Calculated properties

PBEsol gives neutral barium on the lanthanum site in BaLaTe2 [P4/mmm] (32-atom cell, from the pure elements) a defect formation energy of -0.61 eV.
HSE06 gives La2SbSe [P4/mmm] a density of states within about 0.4 eV of the Fermi level of 0.329 states/eV per atom.
HSE06 gives CsRbCa2H6 [Fm-3m] an energy of formation of -0.43 eV per atom.
rVV10 gives a neutral H interstitial in Ge2OF4 [Cc] (28-atom cell, from the pure elements) a defect formation energy of 0.34 eV.